| formula | case | method | ionisation energy (vertical) [eV] | adiabatic ionisation potential (AIP) [eV] |
|---|---|---|---|---|
| gaseous AlHFCl | name: chlorofluorohydridoaluminium | CCSD(T)//ωB97X-D3(BJ) | 12.32 | 11.53 |